Calculated properties

r²SCAN+rVV10 run on α-cristobalite SiO2(101) with 4.9 single silanols per nm², band of the bend of OH bonded to Mg and Si (the higher in wavenumber of 2 such; one mode per cell) at the reacting site after the step Mg-O-H* + HfCl4 → Mg-O-HfCl3* + HCl (earlier: MgCp2 binds at O-H and loses Cp as CpH, then H2O replaces the grafted group's Cp with OH, releasing CpH), 1.6 nm² cell (remark: such values missed their lab check in r2SCAN+rVV10; the product may have lower forms) finished: wave number (harmonic) = 1046 cm^-1
DFT-r2SCAN run on TaAl₃(101) slab in I4/mmm, Al3Ti-type (D0_22), relaxed 1×1 slab of 17.5 Å, cut across a 0.87 Å interlayer spacing, Al termination on both faces, on one face the Ta site 0.84 Å under the topmost atom (remark: r2SCAN probably overstates the clean faces' magnetism) finished: vertical shift from the bulk lattice site (positive towards the vacuum) = -0.04 Å, in-plane shift Δr∥ from the bulk lattice site = 0.07 Å, QTAIM atomic charge = -1.09 e, shortest Ta-Al interatomic distance = 2.669 Å, on-site magnetic moment m = 0.08 μ_B
r²SCAN+rVV10 run on NH₂/H-terminated Si(100)-(2×1) (one of each per dimer, all NH₂ on the same side of the dimer row), band of the Si-N stretch of NH2 bonded to Si (4 modes per cell) at the reacting site before the step N-H* + MoO2Cl2 → N-MoO2Cl* + HCl, simulation cell of 1.2 nm² finished: average interatomic distance in the bonds that stretch = 1.743 Å, Cartesian interatomic force constant along the bond = 19.8 eV/Å²
HSE06 ΔSCF on r²SCAN+rVV10 geometries run on bare (100)-oriented germanium surface with asymmetric dimers in a primitive (2×2) pattern, surface Ge atom (bonded to 3 Ge, and to Cl of the adsorbate; 0.6 Å below the adsorbate-free surface's top heavy atom) beside intact adsorbed ZrCl4, coverage = 0.78/nm2 (remark: its lab check passed, but had no case like this; a 3p hole stands in for the 3d one) finished: EB(Ge 3d5/2) (adsorbate-free surface E_vac = 0, calibrated to one experimental line) = 34.35 eV, Ge 3d5/2 binding energy shift relative to the substrate peak = 0.53 eV
rev-vdW-DF2//r²SCAN+rVV10 run on rearranged form of bare C54-TiSi2(001), after adsorbing 5.1 O per nm², removal of one surface atom as TiO2(g), 1.57 nm² cell (remark: not checked against measurements; a rebuilt layer, which a real surface needn't reach; an upper bound) finished: minimum removal energy over the sites sampled, any ligands coming from the surface = 6.84 eV
transition-state theory with Eckart tunneling on ωB97M-V//ωB97X-D3(BJ) run on the gas-phase ligand exchange MoH2(EtCp)2 + SiH3N(CH3)2 → MoH(N(CH3)2)(EtCp)2 + SiH4 (remark: not checked against measurements; part of the path wasn't followed, so the barrier may be higher) finished: common logarithm of the high-pressure limiting rate coefficient in cm³ molecule⁻¹ s⁻¹ at 100 °C = -48.2, common logarithm of the high-pressure limiting rate coefficient in cm³ molecule⁻¹ s⁻¹ at 200 °C = -41.7, common logarithm of the high-pressure limiting rate coefficient in cm³ molecule⁻¹ s⁻¹ at 300 °C = -37.4, common logarithm of the high-pressure limiting rate coefficient in cm³ molecule⁻¹ s⁻¹ at 400 °C = -34.4
DFT-HSE06 run on monoclinic HfO2 in P21/c, W on Hf's site next to a vacancy of O, charge +2, spin 1, on the O site with 3 Hf at a mean 2.08 Å, about C1 symmetry, nucleus: O with 1 W at 2.17 Å and 3 Hf at 2.17 to 2.23 Å, 2.17 Å from the atom with the most spin finished: ¹⁷O hyperfine coupling (Axx + Ayy + Azz)/3 = -4.16 MHz, electron–nuclear dipolar coupling constant T for ¹⁷O (A∥ = A_iso + 2T) = -2.02 MHz, ¹⁷O CQ = -1.22 MHz, asymmetry parameter of the electric-field-gradient (EFG) tensor = 0.80, Voronoi spin population of the atom = 0.049 electrons, local s-channel spin population (PAW-sphere projection) = 0.001 electrons
DFT-r2SCAN run on amorphous In-Ga-Zn oxide (In:Ga:Zn = 5:1:3), Zn atom (bonded to 4 O; 3.49 Å from the defect) at an O vacancy with one H 2.5 Å away (charge -1; as H on metal; the missing O was bonded to 2 In, 1 Ga and 1 Zn; the metals nearest to the vacant site are In at 1.8 Å, In at 1.9 Å, In at 2.7 Å, In at 3.3 Å and Ga at 3.6 Å) (remark: such values missed their lab check; a learned potential made the glass; it may ionize in a larger cell; metals trap two of the electrons, and in HSE06 such forms are almost never as stable as charge +1) finished: zinc-67 quadrupolar coupling C_Q = 16.1 MHz, EFG tensor asymmetry = 0.89
harmonic transition-state theory on r²SCAN+rVV10//rev-vdW-DF2 run on reaction SiH3N(CH3)2* → N(CH3)2* + SiH3* on Si-terminated IrSi(011) (axes b < a < c) precovered with 5.1 F per nm², A = 1.57 nm² (remark: the same calculation in rev-vdW-DF2 missed its lab check on clean surfaces' barriers; it may split as it lands; the surface itself rearranges; only an estimate, as no saddle converged; may be too fast, as any rise to the separated fragments isn't counted) finished: base-10 logarithm of the forward reaction rate constant in s⁻¹ at 200 °C = 2.8, base-10 logarithm of the forward reaction rate constant in s⁻¹ at 300 °C = 4.4, base-10 logarithm of the forward reaction rate constant in s⁻¹ at 400 °C = 5.5
HSE06 on r²SCAN geometries run on indium gallium oxide (amorphous, 1 In per 1 Ga), In atom (bonded to 5 O at 2.06 to 2.18 Å), undefected host, quenched structure no. 6 (remark: such values missed their lab check, which had only other elements; a learned potential made the glass) finished: indium-115 quadrupolar coupling C_Q = 440 MHz
DFT-HSE06 run on Ga vacancy with added 2 H near the interface of Si3N4 on the polar faces of Al0.25Ga0.75N, Al₀.₂₅Ga₀.₇₅N side of interface 1 with Si₃N₄ (Al₀.₂₅Ga₀.₇₅N(0001), metal polarity), distance 3.2 Å (remark: one site in one model; this method missed its lab check) finished: +2/+1 CTL relative to the Al₀.₂₅Ga₀.₇₅N VBM = 0.31 eV, +1/0 CTL relative to the Al₀.₂₅Ga₀.₇₅N VBM = 0.51 eV, 0/-1 CTL relative to the Al₀.₂₅Ga₀.₇₅N VBM = 1.51 eV
ωB97M-V//ωB97X-D3(BJ) run on the reactant complex of the gas-phase protolysis Hf(CH3O)4 + CH3CH2OH → Hf(CH3CH2O)(CH3O)3 + CH3OH, singlet (remark: not checked against measurements) finished: enthalpy relative to the separated reactants at 298 K = -57.4 kJ/mol